Computed values

When RbSnGeSiP3 (space group C2/m) is calculated with r2SCAN+rVV10, the mean surface energy of the equilibrium shape is 0.34 J/m², the share of the equilibrium shape on its main form of face is 38 %, the flatness of the equilibrium shape is 1.18, the elongation of the equilibrium shape is 2.18, the sphericity of the equilibrium shape is 0.81 and the formation energy of a 5 nm particle is -0.209 eV per atom.